When potassium zinc antimonide (KZnSb) [P6_3/mmc, no. 194] (element: Zn) is calculated with r2SCAN+rVV10, the principal EFG component Vzz at Zn is 11.25 10²¹ V/m², the asymmetry parameter of the electric field gradient at the zinc site is 0.00, the ⁶⁷Zn QCC is 33.18 MHz and the highest nuclear quadrupole resonance frequency for ⁶⁷Zn is 9.95 MHz.